Computed values

At the RPBE//rev-vdW-DF2 level, MoHCp(CO)3 adsorbed on Mo(110) precovered with 9.1 CO per nm² (1.75 nm² of surface per periodic cell) (remark: the same calculation in rev-vdW-DF2 missed its lab check on clean surfaces; an adsorbed state may be short-lived; it may split as it lands) shows an adsorption energy penalty vs. the clean surface (positive = weaker binding) of 2.30 eV.
At the r2SCAN+rVV10//rev-vdW-DF2 level, the COOH adsorbate on Ir(211) precovered with acetylacetonate (acac) at an areal density of 1.6 nm⁻² (1.82 nm² cell, acac: acetylacetonate) (remark: the same calculation in rev-vdW-DF2 missed its lab check on clean surfaces; the layer has a lower arrangement that the search missed; the search may have missed a lower arrangement of the layer; the clean surface's cell may differ in width) shows an adsorption energy penalty vs. the clean surface (positive = weaker binding) of -0.11 eV.
According to RPBE//rev-vdW-DF2, H2O_ad on the rhodium (211) facet already bearing Cp ligands at a surface density of 1.7 nm⁻² (1.78 nm² of surface per periodic cell) (remark: the same calculation in rev-vdW-DF2 missed its lab check on clean surfaces; the search may have missed a lower arrangement of the layer; the clean surface's cell may differ in width) has an adsorption energy penalty vs. the clean surface (positive = weaker binding) of 0.08 eV.
At the rev-vdW-DF2 level, HCHO adsorbed on Ru(0001) precovered with 1.3 dmpd per nm² (1.59 nm² cell, dmpd: 2,4-dimethylpentadienyl) (remark: this method missed its lab check on clean surfaces; the clean surface's cell may differ in width) shows an adsorption energy penalty vs. the clean surface (positive = weaker binding) of -0.09 eV.